## gallium dangling bond back-bonded to three arsenic atoms near the interface of HfO2 with the (110) surface of GaAs, 1.0 Å into the GaAs from interface 2, the lower (110) face of GaAs against HfO2, total charge 0, reaction: Ga• + HCl → Ga-Cl + H
HSE06 results
remark: one path at one site in one model; the released atom ends up bonded, not free; an end point may not be fully relaxed; not checked against measurements
forward energy barrier: 0.37 eV
energy of the transition state relative to the final state: 1.34 eV
reaction energy (negative = exothermic): -0.98 eV

## a regular O atom near the interface of nitrided SiO2 on the polar faces of 4H-SiC, 1.0 Å into the amorphous SiO2 from interface 1, the Si face, (0001), of 4H-SiC against nitrided SiO2, total charge +1, reaction: H in a bond of the channel → H on the interface's O
HISS results
remark: one path at one site in one model; not checked against measurements
forward energy barrier: 0.81 eV
energy of the transition state relative to the final state: 1.67 eV
reaction energy (negative = exothermic): -0.86 eV

## near-interface oxygen vacancy in the a-Al2O3/SnO(001) stack, 7.6 Å into the SnO from interface 1, total charge 0, reaction: the O vacancy + H2 → 2 H on its cations
r2SCAN+rVV10 results
remark: one path at one site in one model; not checked against measurements
forward energy barrier: 0.25 eV
energy of the transition state relative to the final state: 1.01 eV
reaction energy (negative = exothermic): -0.76 eV

## SiO2 on (001) silicon (model 3), Si dangling bond (backed by three Si, a centre of the Pb family) near the interface, 0.9 Å into the Si from interface 1, total charge 0, reaction: Si-H + HCl → Si-Cl + H2
r2SCAN results
remark: one path at one site in one model; not checked against measurements
forward energy barrier: 0.87 eV
energy of the transition state relative to the final state: 1.68 eV
reaction energy (negative = exothermic): -0.81 eV

## In dangling bond with two P and one O back bonds near the interface between Al2O3 and In-terminated InP(001), 0.4 Å into the InP from interface 2, the lower cation-terminated (001) face of InP against Al2O3, total charge 0, reaction: In• + HCl → In-Cl + H
r2SCAN results
remark: one path at one site in one model; the released atom ends up bonded, not free; may include a change elsewhere in the stack; not checked against measurements
forward energy barrier: 0.20 eV
energy of the transition state relative to the final state: 1.61 eV
reaction energy (negative = exothermic): -1.42 eV

## AsGaIn≡As• near Al2O3 on As-terminated In0.5Ga0.5As(001), 1.3 Å into the In0.5Ga0.5As from interface 1, the upper As-terminated (001) face of In0.5Ga0.5As against Al2O3, total charge -1, reaction: As-H + H in a bond of the channel → bare As + H2
HISS results
remark: one path at one site in one model; an end point may not be fully relaxed; may include a change elsewhere in the stack; the path dips below its start; the reactants have a lower arrangement; not checked against measurements
forward energy barrier: 0.73 eV

## O DB with two Hf back bonds near the amorphous HfO2/monolayer MoS2 interface, 1.2 Å into the amorphous HfO2 from interface 1, total charge 0, reaction: O-H → bare O + H on a nearby anion
r2SCAN+rVV10 results
remark: one path at one site in one model; not checked against measurements
forward energy barrier: 0.80 eV

## an O vacancy near the interface of amorphous Al2O3 on monolayer WSe2, 5.8 Å into the amorphous Al2O3 from interface 1, total charge +1, reaction: H in the O vacancy → the vacancy + H on a nearby anion
HSE06+D3(BJ) results
remark: one path at one site in one model; not checked against measurements
forward energy barrier: 2.78 eV
energy of the transition state relative to the final state: 0.13 eV
reaction energy (negative = exothermic): 2.66 eV

## an As dangling bond (backed by two Ga and one As) near the interface of Al2O3 on As-terminated GaAs(001), 1.2 Å into the GaAs from interface 1, the upper As-terminated (001) face of GaAs against Al2O3, total charge 0, reaction: As-H → bare As + H in a nearby bond
RPBE results
remark: one path at one site in one model; not checked against measurements
forward energy barrier: 0.96 eV

## near-interface oxygen vacancy in a-HfO2/a-SiO2, structural model 2, 5.3 Å into the amorphous SiO2 from interface 1, total charge 0, reaction: Si-Si + a free H atom → Si• + H-Si, or a bridge of H
r2SCAN+rVV10 results
remark: one path at one site in one model; not checked against measurements
forward energy barrier: 0.08 eV
energy of the transition state relative to the final state: 1.83 eV
reaction energy (negative = exothermic): -1.74 eV

## SiO2 on strained Si0.5Ge0.5(001), lattice-matched in-plane to Si, Si dangling bond (backed by two Si and one Ge, a model of the Pb1 centre) near the interface, 1.0 Å into the Si0.5Ge0.5 from interface 1, total charge 0, reaction: Si• + NH3 → Si-NH2 + H
r2SCAN+rVV10 results
remark: one path at one site in one model; the bonds that change differ from those named; the released atom ends up bonded, not free; not checked against measurements
forward energy barrier: 1.68 eV

## gallium dangling bond back-bonded to three nitrogen atoms near the interface of HfO2 with the (0001) surface of GaN, 0.7 Å into the GaN from interface 1, the Ga face, (0001), of GaN against HfO2, total charge 0, reaction: Ga-H + HF → Ga-F + H2
RPBE results
remark: one path at one site in one model; not checked against measurements
forward energy barrier: 0.63 eV
energy of the transition state relative to the final state: 1.07 eV
reaction energy (negative = exothermic): -0.44 eV